Calculated properties

MgZnSe2 [P-4m2, No. 115], Fe substitutional on Zn (Fe_Zn), atomically ordered alloy; HSE06 hybrid DFT (remark: this method missed its lab check); highest stable charge 1 e; lowest stable charge 0.00 e
GaAlSb2 [P-4m2, No. 115], Cr interstitial (Cr_i), atomically ordered alloy; DD-RSH-CAM (remark: a lower state may be missing; a further charge may be stable; this method missed its lab check); highest stable charge 1 e; lowest stable charge 0.00 e
2H-molybdenum diselenide, Mn interstitial (Mn_i); r2SCAN+rVV10 with HSE06 band edges (remark: a lower state may be missing; a further charge may be stable); highest stable charge 2 e; lowest stable charge -1 e
HfSiO4 [I41/amd], K on Si's site; HSE06 hybrid DFT; highest stable charge 3 e; lowest stable charge -3 e
tetragonal barium titanate, K substitutional on Ba (K_Ba); r2SCAN with HSE06 band edges (remark: the perfect host is probably unstable at 0 K; a further charge may be stable; this method missed its lab check); highest stable charge 1 e; lowest stable charge -1 e
silicon carbodiimide nitride [Aea2, No. 41], Co substitutional on C (Co_C); r2SCAN with HSE06 band edges (remark: this method missed its lab check); highest stable charge 1 e
rhombohedral bismuth selenide, Re substitutional on Bi (Re_Bi); HSE06 hybrid DFT (remark: a further charge may be stable; this method missed its lab check); highest stable charge 1 e; lowest stable charge 0.00 e
Al4Sb3As [P-43m, No. 215], F interstitial (F_i), atomically ordered alloy; r2SCAN+rVV10 with HSE06 band edges (remark: a lower state may be missing); highest stable charge 1 e; lowest stable charge -1 e
2H-MoTe2 [P63/mmc], interstitial H; HSE06 hybrid DFT; highest stable charge 1 e; lowest stable charge 0.00 e
Ga7AlAs8 [F-43m], Be on Ga's site, an ordered alloy, on the 4a site with 4 As neighbours at a mean 2.46 Å; r2SCAN with HSE06 band edges (remark: this method missed its lab check); highest stable charge 0.00 e; lowest stable charge -1 e
tellurantimony (antimony telluride), Ag interstitial (Ag_i); r2SCAN+rVV10 with HSE06 band edges (remark: a lower state may be missing; this method missed its lab check); highest stable charge 1 e; lowest stable charge 0.00 e
trigonal lithium niobate, K substitutional on Nb (K_Nb); r2SCAN with HSE06 band edges; highest stable charge 4 e; lowest stable charge -4 e
aluminum antimonide [F-43m, No. 216], Sr substitutional on Al (Sr_Al); HSE06 hybrid DFT (remark: a charge may not be stable; not checked against measurements); highest stable charge 1 e
InAlP2 [P-4m2, No. 115], Pt substitutional on In (Pt_In); DD-RSH-CAM; highest stable charge 1 e; lowest stable charge -2 e
Mg3CdTe4 [P-43m, No. 215], Sn substitutional on Mg (Sn_Mg), atomically ordered alloy; HSE06 hybrid DFT; highest stable charge 2 e; lowest stable charge 0.00 e
C-type scandium oxide, Pd interstitial (Pd_i); DD-RSH-CAM (remark: a further charge may be stable; a lower state may be missing; this method missed its lab check); highest stable charge 4 e; lowest stable charge 0.00 e
In3AlAs4 [P-43m], Ca on In's site, an ordered alloy; DD-RSH-CAM (remark: a further charge may be stable; this method missed its lab check); highest stable charge 0.00 e; lowest stable charge -1 e
C-type lanthanum oxide, Pt substitutional on La (Pt_La), Wyckoff 24d, CN = 6 (O), d_avg = 2.45 Å; HSE06 hybrid DFT; highest stable charge 3 e; lowest stable charge -3 e
LiNbO3-type lithium tantalate, Pb substitutional on Ta (Pb_Ta); HSE06 hybrid DFT (remark: a further charge may be stable; not checked against measurements); highest stable charge 3 e; lowest stable charge -3 e
zinc blende GeSi, Pd substitutional on Ge (Pd_Ge); DD-RSH-CAM; highest stable charge 1 e
Ga3AlP4 [P-43m, No. 215], Re substitutional on Ga (Re_Ga), atomically ordered alloy; DD-RSH-CAM (remark: a charge may not be stable); highest stable charge 2 e
MgZnO2 [Pmc21], Pt on Zn's site, an ordered alloy; DD-RSH-CAM; highest stable charge 3 e; lowest stable charge -2 e
Al8SbAs7 [F-43m, No. 216], P interstitial (P_i), atomically ordered alloy; DD-RSH-CAM (remark: a lower state may be missing; the guest may have taken a host atom's site; a charge may not be stable; a further charge may be stable; this method missed its lab check); highest stable charge 3 e
GaAl3P4 [P-43m], K on Al's site, an ordered alloy; HSE06 hybrid DFT (remark: a charge may not be stable); highest stable charge 3 e
rock salt lead selenide [Fm-3m, No. 225], Sn substitutional on Se (Sn_Se); DD-RSH-CAM (remark: a further charge may be stable; a charge may not be stable; this method missed its lab check); highest stable charge 4 e
Ge4SeS3 [P-1, No. 2], Na substitutional on Ge (Na_Ge), ordered alloy, Wyckoff position 2i, coordinated by 3 S at an average distance of 2.44 Å; r2SCAN+rVV10 with HSE06 band edges (remark: this method missed its lab check); highest stable charge 0.00 e; lowest stable charge -1 e
zinc-blende ZnS [F-43m], interstitial H; r2SCAN with HSE06 band edges; highest stable charge 1 e; lowest stable charge -1 e
zinc blende gallium phosphide, Pb substitutional on Ga (Pb_Ga); HSE06 hybrid DFT (remark: this method missed its lab check); highest stable charge 1 e; lowest stable charge -1 e
galena (lead sulfide) [Fm-3m, No. 225], Li substitutional on Pb (Li_Pb); r2SCAN+rVV10 with HSE06 band edges (remark: this method missed its lab check); highest stable charge 0.00 e; lowest stable charge -1 e
cuprous oxide [Pn-3m, No. 224], Rh substitutional on Cu (Rh_Cu); r2SCAN with HSE06 band edges; highest stable charge 1 e; lowest stable charge -1 e
rhombohedral bismuth telluride, Fe substitutional on Bi (Fe_Bi); HSE06 hybrid DFT (remark: this method missed its lab check); highest stable charge 0.00 e; lowest stable charge -1 e
ordered In0.25Al0.75P [P-43m, cubic], substitutional Bi on the Al site, ordered phase of the alloy; r2SCAN with HSE06 band edges; highest stable charge 2 e; lowest stable charge 0.00 e